Simulation summary

Crystal & Symmetry & Case & Functional & Remark & Result \\
\hline
Ni2Al3 & P-3m1 & free-standing 0.74 nm diameter [10-10] nanowire, 22 atoms per repeat, as Al14Ni8 & PBEsol on rescaled r2SCAN geometries & not checked against measurements; partly reconstructed from the ideal cut; a lower structure may have been missed & formation energy per atom relative to the bulk compound at 0 K (chemical potential of excess atoms taken from aluminum metal) 0.881 eV per atom; excess energy normalised by nominal surface area (T = 0 K, extra atoms referred to aluminum metal) 1.93 J m⁻² \\
Os-Al compound Os$_2$Al$_3$ & I4/mmm, no. 139 & free-standing 1.34 nm diameter [100] nanowire, 32-atom Al$_{19}$Os$_{13}$ repeat unit & PBEsol on rescaled r2SCAN geometries & not checked against measurements & formation energy per atom relative to the bulk compound at 0 K (chemical potential of excess atoms taken from osmium metal) 0.674 eV per atom; excess energy normalised by nominal surface area (T = 0 K, extra atoms referred to osmium metal) 2.65 J m⁻² \\
Nb$_3$Al (triniobium aluminide) & Pm$\bar{3}$n, no. 223 & free-standing 0.72 nm thick (100) film, 5 atomic layers thick, with two Al/Nb-terminated surfaces & PBEsol on rescaled r2SCAN geometries & not checked against measurements & formation energy per atom relative to the bulk compound at 0 K (chemical potential of excess atoms taken from aluminum metal) 0.630 eV per atom; excess energy normalised by nominal surface area (T = 0 K, extra atoms referred to aluminum metal) 2.08 J m⁻² \\
Pt-Al compound Pt$_2$Al$_3$ & P$\bar{3}$m1, no. 164 & free-standing 3.11 nm thick (0001) film, atomic layers: 30, termination: Al on Pt (both surfaces), as-cut outer layer spacing: 0.97 Å & RPBE on rescaled r2SCAN geometries & not checked against measurements & energy per atom relative to the bulk crystal at 0 K 0.087 eV per atom; excess energy normalized by the nominal surface area at 0 K 1.33 J m⁻² \\